DFT results

Crystal	Symmetry	System	Method	Remark	Hole mass (harmonic mean over directions) [m_e]	experiment
ilmenite-type MgSnO$_3$	-	external pressure of 2.5 GPa	r2SCAN	-	1.819	-
Ba$_2$TiSnO$_6$	Fm$\bar{3}$m, No. 225	-	WC	doubtful	1.106	-
cubic perovskite SrSnO$_3$	-	-	PBEsol	doubtful	0.990	-
CdS	P6$_3$mc, No. 186	-	PBE	-	0.307	CdS (wurtzite, zincblende): hole mass = 0.8 m_e (300 K)